Computed values

the Li2FCl (11-20) surface in P3m1 (slab thickness = 7.1 Å) was studied in GGA-PBE, where its valence band maximum below the vacuum level equals 7.28 eV.

the Ca2SeTe (11-20) surface in R-3m (slab thickness = 8.7 Å) was studied in DFT-LDA, where its valence band maximum below the vacuum level equals 4.36 eV.

Within r²SCAN, the (11-20) surface of SrAlSnH in P3m1 (6.7 Å film) is found to have a valence band maximum below the vacuum level of 4.06 eV.

the Sn2Si3C4Ge (11-20) surface in P3m1 (slab thickness = 3.4 Å) was studied in GGA-PBE, where its valence band maximum below the vacuum level equals 4.70 eV.

Within LAK, the orthorhombic silver aluminate (010) surface (slab thickness = 10.3 Å) is found to have a valence band maximum below the vacuum level of 6.08 eV.

Within HSE, a sheet of AlNbN2Br2 in Pm (1 layer) is found to have a valence band maximum below the vacuum level of 6.19 eV.

Within PBE+D3, the (100) surface of Si5C in I-4m2 (7.1 Å film, hydrogen-capped) is found to have a valence band maximum below the vacuum level of 4.01 eV.

Within DFT-LDA, a 2D sheet of WSeTe in P-3m1 (layer count 1) (remark: doubtful) is found to have a valence band maximum below the vacuum level of 5.57 eV.

the hexagonal-diamond germanium (10-10) surface in P6_3/mmc (6.9 Å film with H-terminated surfaces) was studied in GGA-PBE, where its valence band maximum below the vacuum level equals 4.35 eV.

the In3PAs2 (110) surface in C222_1 (slab thickness = 17.1 Å) was studied in TPSS, where its valence band maximum below the vacuum level equals 4.86 eV.

Within WC, the (10-10) surface of wurtzite ZnS in P63mc (13.1 Å film) is found to have a valence band maximum below the vacuum level of 5.99 eV. In the lab, ZnS (phase not stated) shows an ionisation energy of 7.5 eV.

Within r²SCAN+rVV10, the (11-20) surface of HCdOCl in P63mc (9.1 Å film) is found to have a valence band maximum below the vacuum level of 7.31 eV.

Within r²SCAN, the (111) surface of K2S in Fm-3m (12.7 Å film) is found to have a valence band maximum below the vacuum level of 3.33 eV.

Within HSE06@PBE, the rutile germanium dioxide (100) surface (slab thickness = 15.6 Å) is found to have a valence band maximum below the vacuum level of 9.65 eV.

Within HSE06@PBE, the 2H-aluminum phosphide (10-10) surface (slab thickness = 6.7 Å) is found to have a valence band maximum below the vacuum level of 6.24 eV.

the Zn2HgS2Se (100) surface in Imm2 (slab thickness = 5.9 Å) was studied in GGA-PBEsol, where its valence band maximum below the vacuum level equals 5.73 eV.